Simulation summary

crystal & method & remark & formation energy (against Ta(s), HCl(g), NH3(g) and H2(g)) [eV] \\
\hline
adsorbed Ta(NH)Cl$_{4}$ on ε-TaN(10$\bar{1}$1) (N termination) & rev-vdW-DF2 & this method missed its lab check; a bond is so stretched that an adsorbate may be little more than its pieces; some starts fell apart, so it may be short-lived & -8.41 \\